r2SCAN meta-GGA gives Pd solute at the Σ13 (510)/[001] symmetrical tilt grain boundary of bcc Mo (Mo substitutional site, 1.6 Å off the boundary plane, 1 solute/0.76 nm²) (remark: this method missed its lab check) an impurity segregation energy with respect to the substitutional position in bulk Mo (negative = attractive) of -0.38 eV.